Calculations on La3CuO6 (#36) with r2SCAN meta-GGA yield a zz component of the Cu electric-field-gradient tensor in its principal axis system of -8.79 ×10²¹ V/m², an electric field gradient asymmetry η at the copper nucleus of 0.29, a magnitude of e²qQ/h at the Cu site of 46.8 MHz and a frequency of the uppermost Cu NQR line of 23.7 MHz.
Calculations on LiTl3Np2Te6 (C2/m) with r2SCAN+rVV10 yield a zz component of the Li electric-field-gradient tensor in its principal axis system of -0.014 ×10²¹ V/m², an electric field gradient asymmetry η at the lithium nucleus of 0.10, a magnitude of e²qQ/h at the Li site of 0.013 MHz and a frequency of the uppermost Li NQR line of 0.007 MHz.
Calculations on BaDy2NiO5 (#71) with r2SCAN+U yield a zz component of the Ba electric-field-gradient tensor in its principal axis system of -11.0 ×10²¹ V/m², an electric field gradient asymmetry η at the barium nucleus of 0.76, a magnitude of e²qQ/h at the Ba site of 62.9 MHz, a frequency of the uppermost Ba NQR line of 34.4 MHz, a zz component of the Ni electric-field-gradient tensor in its principal axis system of -13.3 ×10²¹ V/m² and an electric field gradient asymmetry η at the nickel nucleus of 0.04.
Calculations on La3Ga5O12 (#230) with r2SCAN meta-GGA yield a zz component of the La electric-field-gradient tensor in its principal axis system of -10.9 ×10²¹ V/m², an electric field gradient asymmetry η at the lanthanum nucleus of 0.03, a magnitude of e²qQ/h at the La site of 54.3 MHz, a frequency of the uppermost La NQR line of 11.6 MHz, a zz component of the O electric-field-gradient tensor in its principal axis system of 7.44 ×10²¹ V/m² and an electric field gradient asymmetry η at the oxygen nucleus of 0.57.
Calculations on K2SrAcO4 (#10) with r2SCAN meta-GGA yield a zz component of the Sr electric-field-gradient tensor in its principal axis system of 6.93 ×10²¹ V/m², an electric field gradient asymmetry η at the strontium nucleus of 0.89, a magnitude of e²qQ/h at the Sr site of 51.1 MHz, a frequency of the uppermost Sr NQR line of 7.94 MHz, a zz component of the Ac electric-field-gradient tensor in its principal axis system of 54.7 ×10²¹ V/m² and an electric field gradient asymmetry η at the actinium nucleus of 0.90.
Calculations on Zr2CSb (#194) with r2SCAN meta-GGA yield a zz component of the Sb electric-field-gradient tensor in its principal axis system of -20.9 ×10²¹ V/m², an electric field gradient asymmetry η at the antimony nucleus of 0.00, a magnitude of e²qQ/h at the Sb site of 274 MHz and a frequency of the uppermost Sb NQR line of 82.3 MHz.
Calculations on BaPd12Ge6 (#166) with r2SCAN meta-GGA yield a zz component of the Ba electric-field-gradient tensor in its principal axis system of -4.15 ×10²¹ V/m², an electric field gradient asymmetry η at the barium nucleus of 0.00, a magnitude of e²qQ/h at the Ba site of 23.7 MHz, a frequency of the uppermost Ba NQR line of 11.8 MHz, a zz component of the Ge electric-field-gradient tensor in its principal axis system of 4.97 ×10²¹ V/m² and an electric field gradient asymmetry η at the germanium nucleus of 0.70.
Calculations on Fe3Ni (#139) with r2SCAN meta-GGA yield a zz component of the Ni electric-field-gradient tensor in its principal axis system of 1.70 ×10²¹ V/m², an electric field gradient asymmetry η at the nickel nucleus of 0.00, a magnitude of e²qQ/h at the Ni site of 6.66 MHz and a frequency of the uppermost Ni NQR line of 3.33 MHz.
With r2SCAN+rVV10, we obtain for RbSrInTe3 (#63) a zz component of the Rb electric-field-gradient tensor in its principal axis system of 1.24 ×10²¹ V/m², an electric field gradient asymmetry η at the rubidium nucleus of 0.15, a magnitude of e²qQ/h at the Rb site of 3.99 MHz, a frequency of the uppermost Rb NQR line of 2.00 MHz, a zz component of the Sr electric-field-gradient tensor in its principal axis system of 2.87 ×10²¹ V/m² and an electric field gradient asymmetry η at the strontium nucleus of 0.30.
With r2SCAN meta-GGA, we obtain for Pd3Ga2 (#139) a zz component of the Ga electric-field-gradient tensor in its principal axis system of 0.92 ×10²¹ V/m², an electric field gradient asymmetry η at the gallium nucleus of 0.00, a magnitude of e²qQ/h at the Ga site of 3.79 MHz and a frequency of the uppermost Ga NQR line of 1.89 MHz.
With r2SCAN meta-GGA, we obtain for Ag3PtCl2F6 (#12) a zz component of the Cl electric-field-gradient tensor in its principal axis system of 12.7 ×10²¹ V/m², an electric field gradient asymmetry η at the chlorine nucleus of 0.73, a magnitude of e²qQ/h at the Cl site of 25.2 MHz and a frequency of the uppermost Cl NQR line of 13.7 MHz.
With r2SCAN+rVV10, we obtain for Ag2GeSbTe4 (P2/m) a zz component of the Ge electric-field-gradient tensor in its principal axis system of 0.34 ×10²¹ V/m², an electric field gradient asymmetry η at the germanium nucleus of 0.01, a magnitude of e²qQ/h at the Ge site of 1.63 MHz, a frequency of the uppermost Ge NQR line of 0.272 MHz, a zz component of the Sb electric-field-gradient tensor in its principal axis system of -1.17 ×10²¹ V/m² and an electric field gradient asymmetry η at the antimony nucleus of 0.73.
Calculations on KVOF3 (Pnma) with r2SCAN+U yield a zz component of the V electric-field-gradient tensor in its principal axis system of -4.92 ×10²¹ V/m², an electric field gradient asymmetry η at the vanadium nucleus of 0.24, a magnitude of e²qQ/h at the V site of 6.18 MHz, a frequency of the uppermost V NQR line of 1.32 MHz, a zz component of the O electric-field-gradient tensor in its principal axis system of -2.24 ×10²¹ V/m² and an electric field gradient asymmetry η at the oxygen nucleus of 0.67.
Calculations on NiRh3B2 (#72) with r2SCAN meta-GGA yield a zz component of the Ni electric-field-gradient tensor in its principal axis system of -2.51 ×10²¹ V/m², an electric field gradient asymmetry η at the nickel nucleus of 0.52, a magnitude of e²qQ/h at the Ni site of 9.83 MHz, a frequency of the uppermost Ni NQR line of 5.13 MHz, a zz component of the B electric-field-gradient tensor in its principal axis system of 0.07 ×10²¹ V/m² and an electric field gradient asymmetry η at the boron nucleus of 0.67.
Calculations on Sr4RuO6 (#167) with r2SCAN meta-GGA yield a zz component of the Ru electric-field-gradient tensor in its principal axis system of -19.7 ×10²¹ V/m², an electric field gradient asymmetry η at the ruthenium nucleus of 0.00, a magnitude of e²qQ/h at the Ru site of 219 MHz, a frequency of the uppermost Ru NQR line of 65.8 MHz, a zz component of the O electric-field-gradient tensor in its principal axis system of 6.83 ×10²¹ V/m² and an electric field gradient asymmetry η at the oxygen nucleus of 0.53.
Calculations on Sr2CuF7 (C2/c) with r2SCAN meta-GGA yield a zz component of the Sr electric-field-gradient tensor in its principal axis system of -3.87 ×10²¹ V/m², an electric field gradient asymmetry η at the strontium nucleus of 0.96, a magnitude of e²qQ/h at the Sr site of 28.5 MHz, a frequency of the uppermost Sr NQR line of 4.38 MHz, a zz component of the Cu electric-field-gradient tensor in its principal axis system of -29.5 ×10²¹ V/m² and an electric field gradient asymmetry η at the copper nucleus of 0.04.
With r2SCAN meta-GGA, we obtain for Ca2AlSbO6 (#14) a zz component of the Ca electric-field-gradient tensor in its principal axis system of -2.32 ×10²¹ V/m², an electric field gradient asymmetry η at the calcium nucleus of 0.55, a magnitude of e²qQ/h at the Ca site of 2.29 MHz, a frequency of the uppermost Ca NQR line of 0.475 MHz, a zz component of the Al electric-field-gradient tensor in its principal axis system of -0.131 ×10²¹ V/m² and an electric field gradient asymmetry η at the aluminum nucleus of 0.48.
With r2SCAN+rVV10, we obtain for Cs2KAcBr6 (#14) a zz component of the Cs electric-field-gradient tensor in its principal axis system of -2.30 ×10²¹ V/m², an electric field gradient asymmetry η at the cesium nucleus of 0.40, a magnitude of e²qQ/h at the Cs site of 0.190 MHz, a frequency of the uppermost Cs NQR line of 0.040 MHz, a zz component of the K electric-field-gradient tensor in its principal axis system of 0.54 ×10²¹ V/m² and an electric field gradient asymmetry η at the potassium nucleus of 0.30.
Calculations on KBSe3 (#9) with r2SCAN+rVV10 yield a zz component of the K electric-field-gradient tensor in its principal axis system of -0.61 ×10²¹ V/m², an electric field gradient asymmetry η at the potassium nucleus of 0.87, a magnitude of e²qQ/h at the K site of 0.887 MHz, a frequency of the uppermost K NQR line of 0.496 MHz, a zz component of the B electric-field-gradient tensor in its principal axis system of -0.31 ×10²¹ V/m² and an electric field gradient asymmetry η at the boron nucleus of 0.51.
Calculations on KNa3H4 (#139) with r2SCAN meta-GGA yield a zz component of the K electric-field-gradient tensor in its principal axis system of 1.46 ×10²¹ V/m², an electric field gradient asymmetry η at the potassium nucleus of 0.00, a magnitude of e²qQ/h at the K site of 2.13 MHz and a frequency of the uppermost K NQR line of 1.06 MHz.
Calculations on In4AtBr3 (Cmmm) with r2SCAN+rVV10 yield a zz component of the At electric-field-gradient tensor in its principal axis system of 3.41 ×10²¹ V/m² and an electric field gradient asymmetry η at the astatine nucleus of 0.70.
With r2SCAN meta-GGA, we obtain for ZnTeO3 (#61) a zz component of the Zn electric-field-gradient tensor in its principal axis system of -3.45 ×10²¹ V/m², an electric field gradient asymmetry η at the zinc nucleus of 0.73, a magnitude of e²qQ/h at the Zn site of 10.2 MHz, a frequency of the uppermost Zn NQR line of 2.81 MHz, a zz component of the Te electric-field-gradient tensor in its principal axis system of -46.4 ×10²¹ V/m² and an electric field gradient asymmetry η at the tellurium nucleus of 0.12.
Calculations on knebelite (MnFeSiO4) with r2SCAN+U yield a zz component of the Si electric-field-gradient tensor in its principal axis system of 1.36 ×10²¹ V/m² and an electric field gradient asymmetry η at the silicon nucleus of 0.79.
Calculations on RbPoO2(OH) (#2) with r2SCAN meta-GGA yield a zz component of the H electric-field-gradient tensor in its principal axis system of 3.70 ×10²¹ V/m², an electric field gradient asymmetry η at the hydrogen nucleus of 0.03, a magnitude of e²qQ/h at the H site of 0.256 MHz and a frequency of the uppermost H NQR line of 0.194 MHz.